Simulation summary

Task: estimate the DFT-LDA result for Cd7BeS6Se2 [P3m1] (+1% biaxial strain in the (11-20) plane).
Answer: theoretical Eg (direct) 0.365 eV

Task: estimate the HSE06+D3(BJ) result for Bi3AsS2Te4 [R3m, no. 160] (lattice fixed to that of Bi3SbS2Te4).
Answer: theoretical Eg (direct) 0.655 eV

Q: What does HSE06 hybrid DFT give for Zr3TiAs4 [P3m1]?
A: The mean atomic volume is 19.4 Å3/atom.

Task: estimate the r2SCAN meta-GGA result for GeSi2 [P-3m1, no. 164] ((0001) in-plane biaxial strain of -1.2%).
Answer: theoretical bandgap 0.33 eV